Calculated properties

When the bound B–vacancy pair, with the vacancy on the N site, in CNTi2 in I41/amd is calculated with PBEsol on rescaled r2SCAN geometries (remark: not checked against measurements), the log10 of the vacancies per host atom needed to trap half of the B (100 °C) is -42.6, the log10 of the vacancies per host atom needed to trap half of the B (400 °C) is -23.8 and the log10 of the vacancies per host atom needed to trap half of the B (800 °C) is -15.1.
When the etch step (*O)3Si(OH) + HF(g) + H2O(g) → (*O)3SiF + H2O(g) + H2O(g) (HF replacing OH, with H2O as the proton's relay) on SiO2 (amorphous, free surface OH: 1.4 nm⁻²) (at the Si atom initially coordinated to four O atoms at 1.62, 1.63, 1.65 and 1.66 Å, breaking the 1.62 Å bond, 1.45 nm² supercell) is calculated with transition-state theory on HSE06-D3(BJ)//r2SCAN+rVV10 (remark: r2SCAN+rVV10 missed its lab check on barriers; one patch of a glass that a learned potential made; one site of one small amorphous model; the products lie above the transition state; the surface is metastable, as it has a lower form), the log10 of the rate constant of crossing the barrier in s⁻¹ (from the adsorbed state, 25 °C) is -1.0, the log10 of the rate constant of crossing the barrier in s⁻¹ (from the adsorbed state, 250 °C) is 4.2 and the log10 of the rate constant of crossing the barrier in s⁻¹ (from the adsorbed state, 600 °C) is 7.0.
When an O atom (bonded to 2 Ga and 1 Zn; 3.09 Å from the defect) at an O vacancy with one H 2.2 Å away (charge -1; as H on metal; the missing O was bonded to 1 Ga and 2 Zn; the metals nearest to the vacant site are Zn at 1.6 Å, Ga at 1.7 Å, Zn at 1.7 Å, Zn at 2.7 Å and Zn at 3.3 Å) in a-InGaZnO4 is calculated with DFT-r2SCAN (remark: such values missed their lab check; a learned potential made the glass; it may ionize in a larger cell; metals trap two of the electrons, and in HSE06 such forms are almost never as stable as charge +1), the quadrupole coupling C_Q of ¹⁷O is 4.37 MHz and the field-gradient asymmetry η is 0.86.
We ran RPBE on zinc selenide in F-43m (under (111)[1-10] shear, all other stress components relaxed) (remark: not checked against measurements) and found that its engineering shear strain at the peak stress is 38.5 %.
When a Ga substitutional on N (Ga_N) in divanadium nitride in P-31m (most favorable crystallographically distinct site, rich conditions limited only by the pure elements or spontaneous vacancies, no other intermetallics or compounds included) is calculated with DFT-r2SCAN (remark: not checked against measurements), the solution energy (V-rich, Ga from bulk Ga) is 3.43 eV and the solution energy (N-rich, Ga from bulk Ga) is 6.71 eV.
When a complex of an Al substitutional on Si and a C vacancy (AlSi–VC) in zinc-blende silicon carbide (3C polytype, charge 0, spin 1/2, about Cs symmetry, nucleus: C with 4 Si at 1.87 to 1.89 Å, 1.87 Å from the atom with the most spin, mean of 2 alike) is calculated with DFT-HSE06, the principal ¹³C hyperfine value (smallest in size) is 14.7 MHz, the principal ¹³C hyperfine value (middle in size) is 14.9 MHz, the principal ¹³C hyperfine value (largest in size) is 28.1 MHz and the core-polarization part of the isotropic ¹³C hyperfine coupling is -3.92 MHz.
We ran ωB97M-V/SMD//B3LYP-D4 on the aqueous cleavage of the Si-O bond of Si(OSi(OH)3)2(OH)-OSi(OH)3 (a cluster model of SiO2) by water (helped by H3PO4) (3 extra explicit H2O, [etchant] = 1 M, associative pathway) (remark: this method missed its lab check; in ωB97M-V/SMD it lies below a neighboring minimum, so is no barrier from that side) and found that its Gibbs energy of the second transition state relative to the separated reactants (H transfer, 25 °C) is 62.1 kJ/mol.
We ran r2SCAN+rVV10 on one Ar atom in Sc2O3 (amorphous) (remark: not checked against measurements; a learned potential made the glass) and found that its solution energy at the lowest site (from the free gas, negative if bound, median over 5 cells) is 1.94 eV and its solution energy at the lowest site with zero-point energy (from the free gas, negative if bound, median over 5 cells) is 1.97 eV.